First-principles data

Compound, System, Functional, Remark, C_Q(¹¹⁵In) [MHz], η_Q
amorphous InGaZnO4 cooled from the melt at 3 K/ps, "In atom (bonded to 6 O; 2.56 Å from the defect) at interstitial H (charge -1; as a hydroxyl; nearest metals Zn at 2.2 Å, In at 2.6 Å, Ga at 2.6 Å, In at 2.7 Å and In at 2.8 Å)", r²SCAN, "such values missed their lab check, which had only other elements; a learned potential made the glass; metals trap two of the electrons, and in HSE06 such forms are almost never as stable as charge +1; includes a lasting rearrangement of the glass", 61, 0.72